Calculated properties

Q: What does optB88-vdW give for the (100) face of ordered Hf0.5Ti0.5Si (space group #31) (5.5 Å film) (remark: doubtful: it includes the strain energy of another functional's geometry)?
A: The surface formation energy is 1.97 J m-2.